First-principles data

Crystal & System & Theory & Remark & Classical barrier for electron capture at charge state +1 (configuration-coordinate diagram) [eV] \\
\hline
baddeleyite-type hafnium dioxide & substitutional As on the Hf site (As_{Hf}), net spin 0 μB at charge +1 and 1 μB at charge 0 & HSE & one charge is never the lowest (negative U); from an extrapolated curve; such barriers missed their lab check, and real ones can be far lower & 0.12 \\